Simulation summary

Compound; System; Theory; Remark; Segregation energy at the most favorable site relative to the corresponding bulk TiSi₂ site, negative if segregating [eV]
Mg-for-Ti substitution at the (113) twin boundary of C54-TiSi₂; 1.4 solutes/nm², a < b < c setting; DFT (r2SCAN); not checked against measurements; -1.37